| compound | symmetry | theory | remark | result | experiment |
|---|---|---|---|---|---|
| RbBrF6 | R-3m, #166 | r²SCAN | has imaginary modes | electronic contribution to the dielectric constant 2.34; index of refraction 1.53; birefringence Δn 0.032; below-bandgap Fresnel reflectance 0.044; electronic dipole polarizability 9.71 Å³ per formula unit; highest infrared-active longitudinal optical mode frequency 600 cm^-1 | - |
| MoHoO4Br | P-1, #2 | HSE06 | - | electronic contribution to the dielectric constant 3.61; index of refraction 1.90; birefringence Δn 0.090; below-bandgap Fresnel reflectance 0.096; electronic dipole polarizability 13.6 Å³ per formula unit | - |
| Ca4BiSbO | I4mm | r²SCAN and r²SCAN+rVV10 | - | electronic contribution to the dielectric constant 8.16; ionic contribution to the dielectric constant 11.2; index of refraction 2.86; birefringence Δn 0.113; below-bandgap Fresnel reflectance 0.232; electronic dipole polarizability 30.3 Å³ per formula unit | - |
| pekovite (SrSi2B2O8) | - | HSE06 | - | electronic contribution to the dielectric constant 2.60; index of refraction 1.61; birefringence Δn 0.007; below-bandgap Fresnel reflectance 0.055; electronic dipole polarizability 12.0 Å³ per formula unit | refractive index = 1.632 (at 589 nm, greatest principal value) |
| GaInS3 | Cmc21, #36 | r²SCAN and r²SCAN+rVV10 | - | electronic contribution to the dielectric constant 5.96; ionic contribution to the dielectric constant 4.42; index of refraction 2.44; birefringence Δn 0.295; below-bandgap Fresnel reflectance 0.175; electronic dipole polarizability 16.6 Å³ per formula unit | - |
| FeMg2Na2H8 | Pbam, #55 | r²SCAN | - | electronic contribution to the dielectric constant 3.56; ionic contribution to the dielectric constant 6.07; index of refraction 1.89; birefringence Δn 0.150; below-bandgap Fresnel reflectance 0.094; electronic dipole polarizability 13.9 Å³ per formula unit | - |
| CuZn3O9P2 | C2/m, #12 | r²SCAN and HSE06 | - | electronic contribution to the dielectric constant 3.15; index of refraction 1.77; birefringence Δn 0.042; below-bandgap Fresnel reflectance 0.078; electronic dipole polarizability 16.5 Å³ per formula unit; highest infrared-active longitudinal optical mode frequency 1211 cm^-1 | - |
| CdMgO2 | R3m, #160 | HSE06 | - | electronic contribution to the dielectric constant 3.55; index of refraction 1.89; birefringence Δn 0.013; below-bandgap Fresnel reflectance 0.094; electronic dipole polarizability 6.13 Å³ per formula unit | - |
| CaSr2Te3 | P-3m1, #164 | r²SCAN and r²SCAN+rVV10 | - | electronic contribution to the dielectric constant 5.56; ionic contribution to the dielectric constant 4.98; index of refraction 2.36; birefringence Δn 0.000; below-bandgap Fresnel reflectance 0.164; electronic dipole polarizability 30.5 Å³ per formula unit | - |
| AuCuS4 | P2/c, #13 | r²SCAN | - | electronic contribution to the dielectric constant 18.7; ionic contribution to the dielectric constant 1.23; index of refraction 4.33; birefringence Δn 1.499; below-bandgap Fresnel reflectance 0.390; electronic dipole polarizability 23.3 Å³ per formula unit | - |
| ClO2GeF5 | C2221, #20 | r²SCAN and r²SCAN+rVV10 | has imaginary modes | electronic contribution to the dielectric constant 2.47; index of refraction 1.57; birefringence Δn 0.166; below-bandgap Fresnel reflectance 0.049; electronic dipole polarizability 9.29 Å³ per formula unit; highest infrared-active longitudinal optical mode frequency 1369 cm^-1 | - |
| InGeF7 | P21, #4 | HSE06 | - | electronic contribution to the dielectric constant 2.23; index of refraction 1.49; birefringence Δn 0.010; below-bandgap Fresnel reflectance 0.039; electronic dipole polarizability 7.63 Å³ per formula unit | - |
| Ba2SiO4 | Pnma, #62 | r²SCAN | has imaginary modes | electronic contribution to the dielectric constant 2.94; ionic contribution to the dielectric constant 8.18; index of refraction 1.71; birefringence Δn 0.003; below-bandgap Fresnel reflectance 0.069; electronic dipole polarizability 12.3 Å³ per formula unit | refractive index = 1.83 (at 589 nm, greatest principal value) |
| La3MnGaS7 | P63 | r²SCAN and HSE06 | - | electronic contribution to the dielectric constant 6.26; ionic contribution to the dielectric constant 12.4; index of refraction 2.50; birefringence Δn 0.019; below-bandgap Fresnel reflectance 0.184; electronic dipole polarizability 42.1 Å³ per formula unit | - |
| CuSrSi4O10 | P4/ncc, #130 | HSE06 | - | electronic contribution to the dielectric constant 2.57; index of refraction 1.60; birefringence Δn 0.049; below-bandgap Fresnel reflectance 0.053; electronic dipole polarizability 17.5 Å³ per formula unit | refractive index = 1.628 (at 589 nm, middle principal value) |
| sodalite-type Al6Ca4O13 | - | r²SCAN | - | electronic contribution to the dielectric constant 2.60; ionic contribution to the dielectric constant 3.76; index of refraction 1.61; birefringence Δn 0.000; below-bandgap Fresnel reflectance 0.055; electronic dipole polarizability 28.2 Å³ per formula unit | - |